Compound; Symmetry; Case; Functional; Workfunction [eV]
rhombohedral Mn₂Co₃; #166; (101̄4) face; r²SCAN; 3.96
orthorhombic Co₃B; #63; (011) face; r²SCAN; 4.91
HgSn2As2; P-3m1; (01-11) surface; r2SCAN+rVV10; 4.49
trigonal CaCo₂N₂; #164; (011̄1) face; r²SCAN; 2.90
tetragonal TiCo₂Be; #123; (110) face; r²SCAN; 4.64
tetragonal BaTi₂Bi₂; #139; (105) face; r²SCAN; 3.20
SmGdCrNiSi4; Pmmn; (102) surface; r²SCAN; 3.29
orthorhombic ZrReSi; #62; (001) face; r²SCAN; 3.89
hexagonal La₃Pt₂Au₃Bi; #189; (303̄2) face; GGA-PBEsol; 3.24
PrCd3; Fm-3m; (331) surface; GGA-PBEsol; 3.93
tetragonal Ti₄MnIn₃; #123; (201) face; r²SCAN; 4.31
orthorhombic Ti₂Fe₃Al; #63; (010) face; r²SCAN; 4.20
BaBiAs2; C2/m; (201) surface; r²SCAN; 3.76
monoclinic Tc₂SBr₂Cl₄; #12; (201̄) face; r2SCAN+rVV10; 6.48
orthorhombic Ti₃BO; #63; (010) face; r²SCAN; 3.92
orthorhombic ordered Sn₀.₈Ge₀.₂; #74; (105) face; r²SCAN; 4.64
rhombohedral Sm₂Cr₂Co₁₅; #166; (101̄1) face; r²SCAN; 3.72
hexagonal Cr₆SbSe₅; #189; (101̄0) face; r2SCAN+rVV10; 4.45
orthorhombic HfFe; #63; (010) face; r²SCAN; 3.82
NiPd2Cd; P4/mmm; (101) surface; GGA-PBEsol; 4.68
monoclinic SrFeAlTiN₂; #11; (100) face; GGA-PBEsol; 3.27
Mn3Co; P4/mmm; (111) surface; r²SCAN; 4.67
orthorhombic FeNi₂Ge₃; #62; (010) face; GGA-PBEsol; 4.60
cubic ScIr₆SnB; #216; (110) face; r²SCAN; 4.62
hexagonal Cd₃CoCr₈S₁₆; #186; (101̄0) face; r²SCAN; 4.11
NiPd2Zn; I4/mmm; (114) surface; r²SCAN; 4.53
orthorhombic CaYMnC₂; #62; (011) face; r²SCAN; 2.14
tetragonal ZrNbFe₂Co₂AlSn; #115; (113) face; r2SCAN+rVV10; 4.24
hexagonal YHg₂; #191; (101̄2) face; r²SCAN; 3.33
orthorhombic Gd₂CrNiSi₄; #59; (102) face; r²SCAN; 3.31
ScAu2In; Fm-3m; (111) surface; r²SCAN; 4.48
trigonal LaMn₂N₂; #164; (0001) face; r²SCAN; 2.89